First-principles data

formula	symmetry	system	functional	surface formation energy [J/m^2]
Ti2HfCN2	#44	(010)-oriented surface, 8.7 Å thin film	PET-OMAD-S (machine-learned potential)	1.59